| formula | system | functional | remark | result |
|---|---|---|---|---|
| HBr adsorbed on bare Ge(111), with adatoms and rest atoms (2×2) | 0.60 intact molecules per nm² | ωB97M-V//r²SCAN+rVV10 | the same calculation in r2SCAN+rVV10 missed its lab check; at best metastable, as a reacted form is lower in r2SCAN+rVV10 | E_slab+ads − E_slab − E_ads,free -0.26 eV |
| O₂ on Ir(111) with 2.5 Me-amd nm⁻² preadsorbed | 1.61 nm² cell, Me-amd: N,N'-dimethylacetamidinate | rev-vdW-DF2 | this method missed its lab check on clean surfaces; an adsorbed state may be short-lived | chemisorption or physisorption energy (negative if bound) -1.91 eV |